* ordered Ag$_{2}$Te$_{0.5}$Se$_{0.5}$ [P4mm, No. 99]: SCAN+rVV10 energy of formation -0.03 eV/atom